DFT results

r2SCAN gives ZnRu2O6 (P321) a shear modulus of 110 GPa and a tensile modulus of 284 GPa.